Calculated properties

## LaAl$_{3}$O$_{6}$ (001) [#15], 8.2 Å thick film
MS1 results
remark: doubtful: it includes the strain energy of another functional's geometry
surface energy σ: 1.58 J/m2

## Zr$_{2}$Rh$_{3}$Si [#166], Si-site Sn, site fraction 1/4
rev-vdW-DF2 results
density of electronic states g(E) within roughly 0.4 eV on either side of the Fermi level: 0.719 states/eV per atom